Compound	Symmetry	System	Method	Electron affinity [eV]
Ba3SrTa2O9	P-3m1	(01-11) surface, ending in half a plane of BaO over Ba, from the bulk band edges	r2SCAN	-0.06